Formula	Space group	Case	Functional	Remark	E_f [eV]
Ga3P2As	C2/m	neutral P vacancy (next to 1 As and 3 Ga), 36-atom cell, from the pure elements	WC	doubtful: it includes the strain energy of another functional's geometry	2.10
Ca2NiSn2	No. 12	neutral antisite nickel on the tin sublattice (9-fold site), supercell size: 30 atoms, reference: pure elements	HSE06 hybrid DFT	doubtful: it includes the strain energy of another functional's geometry	1.77
Cd4SeTe3	P-4m2	neutral Te vacancy (site 2 of 2), 32-atom cell, from the pure elements	GGA-PBEsol	-	2.56
SiGe	No. 5	neutral vacant germanium site (site 2 of 3), supercell of 30 atoms, under germanium-rich conditions	HSE06 hybrid DFT	doubtful: it includes the strain energy of another functional's geometry	3.88
LaScO3	No. 187	neutral vacant lanthanum site, supercell size: 45 atoms, reference: pure elements	BEEF-vdW	doubtful: it includes the strain energy of another functional's geometry	8.03
Y4PtGa3	No. 1	neutral vacant gallium site (site 1 of 3), supercell size: 32 atoms, reference: pure elements	GGA-PBEsol	-	2.20
La2FeNiGe4	No. 38	neutral vacant nickel site, supercell size: 32 atoms, reference: pure elements	GGA-PBEsol	doubtful	1.10
AuAgTe4	No. 13	neutral antisite silver on the gold sublattice, supercell size: 24 atoms, reference: pure elements	r²SCAN+D4	doubtful: it includes the strain energy of another functional's geometry	0.33
Ca2MgAu3Al4	No. 115	neutral antisite magnesium on the aluminum sublattice (site 2 of 3), supercell size: 30 atoms, reference: pure elements	r²SCAN+D3(BJ)	-	0.21
NiAg4Al5	No. 6	neutral antisite nickel on the aluminum sublattice (site 1 of 5), supercell size: 40 atoms, reference: pure elements	HSE06 hybrid DFT	doubtful: it includes the strain energy of another functional's geometry	-0.48
Mg2STe	No. 122	neutral interstitial sulfur, supercell size: 32 atoms, reference: pure elements	HSE06 hybrid DFT	-	0.91
CdZn3STe3	No. 6	neutral antisite sulfur on the tellurium sublattice (site 1 of 3), supercell size: 32 atoms, reference: pure elements	MACE-MPA-0 (machine-learned potential)	-	-0.26
Ni3Bi2Se2	C2/m	neutral Se-on-Bi antisite (site 1 of 2), 28-atom cell, from the pure elements	PET-OMat-S (machine-learned potential)	-	0.16
Hf4S3Se4Te	Pm	neutral Se-on-S antisite (site 3 of 3), 24-atom cell, from the pure elements	PET-OMat-S (machine-learned potential)	doubtful: it includes the strain energy of another functional's geometry	0.42
Y2RuPt3Ga4	P-4m2	neutral Ru-on-Pt antisite (5-fold site), 40-atom cell, from the pure elements	optB86b-vdW	doubtful: it includes the strain energy of another functional's geometry	1.56
In5GaSb6	No. 1	neutral vacant indium site (site 1 of 3), supercell size: 36 atoms, reference: pure elements	r²SCAN+SOC	doubtful: it includes the strain energy of another functional's geometry	2.56
HfTi4C2N3	No. 12	neutral antisite nitrogen on the carbon sublattice, supercell size: 30 atoms, reference: pure elements	HSE06 hybrid DFT	doubtful: it includes the strain energy of another functional's geometry	-1.34
Zr3In	No. 139	neutral vacant zirconium site (site 2 of 2), supercell of 36 atoms, under zirconium-rich conditions	PET-OMAD-S (machine-learned potential)	-	2.09
CaLa3Te4	Cmmm	neutral Ca interstitial, 32-atom cell, from the pure elements	MACE-MPA-0 (machine-learned potential)	-	2.92
Zr2NiSi3	Fmmm	neutral Zr vacancy (next to 2 Ni and 10 Si), 24-atom cell, from the pure elements	PET-OMat-S (machine-learned potential)	-	3.64
InN	I4/mmm	neutral N vacancy, under -2.4% of biaxial strain in the (001) plane, 32-atom cell, In-rich	LAK	doubtful: it includes the strain energy of another functional's geometry	2.77
Ba2GeBi5	No. 107	neutral vacant bismuth site (5-fold site), supercell size: 32 atoms, reference: pure elements	optB88-vdW	doubtful: it includes the strain energy of another functional's geometry	0.72
Mg3Pt12Bi	No. 123	neutral vacant magnesium site (site 2 of 2), supercell size: 32 atoms, reference: pure elements	r2SCAN meta-GGA	-	3.33
YInAl2N4	No. 82	neutral vacant aluminum site (site 1 of 2), supercell size: 40 atoms, reference: pure elements	HSE06 hybrid DFT	-	9.43